Computed values

When Ti2Pt2SiGe (space group P-4m2, No. 115) (superlattice with a 1 + 1 repeat) is calculated with PET-OMAD-S+D3(BJ) (machine-learned potential), the bulk modulus is 182 GPa.

When ZrWSn2Se4S4 (space group C2/m, No. 12) (superlattice with a 1 + 1 repeat) is calculated with PET-OMat-S (machine-learned potential), the bulk modulus is 30 GPa.

We ran PET-OMAD-S (machine-learned potential) on TaNb3BiAsP2 (space group Pmm2, No. 25) (superlattice with a 1 + 1 repeat) and found that its bulk modulus is 159 GPa.

When the titanium vanadium molybdenum nitride TiVMo2N4 (space group P-6m2, No. 187) (superlattice with a 1 + 1 repeat) is calculated with PET-OMat-S (machine-learned potential), the bulk modulus is 333 GPa.

We ran DFT (LDA) on Si and found that its bulk modulus is 96 GPa. Experimentally, it has a bulk modulus of 98.8 GPa (diamond).

We ran PET-OMat-S (machine-learned potential) on IrNiCu2 (space group P3m1) and found that its bulk modulus is 191 GPa.

When intermetallic Li2MgAg (space group P4/mmm, No. 123) (superlattice with a 1 + 1 repeat) is calculated with DFT (r2SCAN), the bulk modulus is 35 GPa.

We ran MACE-MPA-0 (machine-learned potential) on intermetallic FeMnPdNi (space group Pmmm, No. 47) and found that its bulk modulus is 150 GPa.

When intermetallic PdPtAu2 (space group P-6m2, No. 187) (superlattice with a 1 + 1 repeat) is calculated with EAM (force field), the bulk modulus is 190 GPa.

We ran PET-OMat-S (machine-learned potential) on ordered Ta0.5Nb0.5C (space group Pmma, No. 51) and found that its bulk modulus is 286 GPa.

We ran DFT (PBEsol) on intermetallic ThAg2 (space group P6/mmm, No. 191) and found that its bulk modulus is 98 GPa.

When the palladium platinum germanide PdPtGe2 (space group P21/c, No. 14) (superlattice with a 2 + 2 repeat) is calculated with MACE-MPA-0 (machine-learned potential), the bulk modulus is 128 GPa.

We ran PET-OMAD-S (machine-learned potential) on ordered Nb0.5Ta0.5Si2 (space group F222, No. 22) and found that its bulk modulus is 169 GPa.

When the scandium aluminum indium nitride ScAlIn2N4 (space group P2/c, No. 13) (superlattice with a 2 + 2 repeat) is calculated with DFT (PBE), the bulk modulus is 186 GPa.

When intermetallic MnPdNi2 (space group I-4m2, No. 119) is calculated with MACE-MPA-0 (machine-learned potential) (remark: not the ground state), the bulk modulus is 158 GPa.

We ran PET-OMat-S (machine-learned potential) on InGaAlAs2Sb (space group Pmm2, No. 25) (superlattice with a 1 + 1 repeat) and found that its bulk modulus is 52 GPa.

We ran MACE-MPA-0 (machine-learned potential) on VNbCN (space group Pm, No. 6) and found that its bulk modulus is 315 GPa.

We ran PET-OMat-S+D3(BJ) (machine-learned potential) on NaAgIn2Se4 (space group I-4) (1 + 1 superlattice) and found that its bulk modulus is 39 GPa.

When Ta2Nb2C2TeS (space group Pmn21, No. 31) (superlattice with a 2 + 2 repeat) is calculated with PET-OMAD-S (machine-learned potential), the bulk modulus is 211 GPa.

When intermetallic Ti2TaNbRu4 (space group P4/mmm, No. 123) (superlattice with a 1 + 1 repeat) is calculated with MACE-MPA-0 (machine-learned potential), the bulk modulus is 216 GPa.

When Al2Ga2P2AsSb (space group Cm) (2 + 2 superlattice) is calculated with GFN1-xTB (tight binding), the bulk modulus is 66 GPa.

When intermetallic Fe2Pt3PdNi2 (space group Pmm2, No. 25) is calculated with EAM (force field), the bulk modulus is 204 GPa.

We ran SevenNet-l3i5 (machine-learned potential) on intermetallic RuPtIr2Co2 (space group Pm, No. 6) (superlattice with a 1 + 1 repeat) and found that its bulk modulus is 247 GPa.

We ran PET-OMAD-S (machine-learned potential) on the barium lanthanum silicide BaLaSi4 (space group P6/mmm, No. 191) and found that its bulk modulus is 61 GPa.

We ran PET-OMAD-S+D3(BJ) (machine-learned potential) on Cd3ZnTeSSe2 (space group Pm) (1 + 1 superlattice) and found that its bulk modulus is 57 GPa.

When ordered Mo0.5W0.5N (space group P3m1, No. 156) (superlattice with a 2 + 2 repeat) is calculated with SevenNet-0 (machine-learned potential), the bulk modulus is 358 GPa.

We ran DFT (LDA) on zinc-blende Si0.5Ge0.5 (superlattice with a 1 + 1 repeat) and found that its bulk modulus is 83 GPa.

We ran EAM (force field) on intermetallic TiAlW4 (space group Cmmm, No. 65) (superlattice with a 1 + 1 repeat) and found that its bulk modulus is 175 GPa.

We ran MACE-MPA-0 (machine-learned potential) on InGaNAs (space group Pmm2, No. 25) (remark: doubtful: it relaxed to a cell whose proportions differ from the given one's by over 8%) and found that its bulk modulus is 75 GPa.

When MoWGe2Si2 (space group Aem2, No. 39) (superlattice with a 2 + 2 repeat) is calculated with MACE-MPA-0 (machine-learned potential), the bulk modulus is 201 GPa.

We ran MACE-MPA-0 (machine-learned potential) on Mn2Fe2Pt2CoNi (space group Pc, No. 7) (superlattice with a 2 + 2 repeat) and found that its bulk modulus is 139 GPa.

When Hf4CN3 (space group C2/m, No. 12) is calculated with PET-OMat-S (machine-learned potential), the bulk modulus is 250 GPa.